MACE-MPA-0+D3(BJ) (machine-learned potential) run on C₇H₄NiO₂S₇ (C2/c), under 4 GPa pressure (remark: without LO-TO splitting) finished: ω_max(Γ) = 3152 1/cm
TM run on magnesium mercury sulfide MgHg₃S₄ (R3m), +2% axial strain in the [1-100] direction (remark: doubtful: the gap is so narrow that the bands may be crossed or inverted) finished: computed band gap = 0.14 eV
WC run on AgLaSe2 (R-3m) (remark: doubtful: it includes the strain energy of another functional's geometry) finished: enthalpy of formation = -1.24 eV atom⁻¹
PBEsol run on Ta4Pd4AgAu3 (C2) finished: mass density = 16.06 g/cm3, average distance from each atom to its closest neighbor = 2.784 Å, cell parameter a = 9.429 Å, b lattice parameter = 8.400 Å, unit-cell parameter c = 4.906 Å, lattice parameter β (conventional cell) = 100.3 °